First-principles data

* Ni3RuSi4 [Pm]: DFT-r2SCAN electrons per atom (filled shells, Ni 3d) 8.9, band centre from the Fermi level (filled shells, Ni 3d) -2.85 eV, electrons per atom (filled shells, Ru 4d) 7.6, band centre from the Fermi level (filled shells, Ru 4d) -3.39 eV, electrons per atom (filled shells, Si 3p) 2.8, band centre from the Fermi level (filled shells, Si 3p) -4.68 eV